Calculated properties

We ran ωB97M-V//r2SCAN+rVV10 with a CCSD(T) cluster correction on the etch step (*NH)2(*O)SiF + H2O(g) → (*NH)(*O)SiF(OH) + *NH2 (H2O breaking the Si-N back bond; NH in place of two of the site's O neighbours) on hydroxylated α-cristobalite SiO2(101) with 4.9 single silanols per nm² (1.63 nm² surface cell) (remark: r2SCAN+rVV10 missed its lab check on barriers) and found that its activation energy from the adsorbed state is 1.56 eV, its transition-state energy relative to the separated reactants is 0.98 eV and its reverse barrier height referenced to an intermediate is 1.03 eV. When the etch step (*Si)2(*SiH)SiF + HCl(g) → (*Si)(*SiH)SiClF + *SiH (HCl breaking the Si-Si back bond) on (2×1)-reconstructed Si(100) carrying one H on every dimer atom (1.18 nm² surface cell) is calculated with r2SCAN+rVV10 (remark: this method missed its lab check on barriers), the activation energy from the adsorbed state is 1.32 eV, the transition-state energy relative to the separated reactants is 1.06 eV, the reverse barrier is 1.51 eV and the overall activation energy, taken as the largest climb from any state to a later one is 1.32 eV.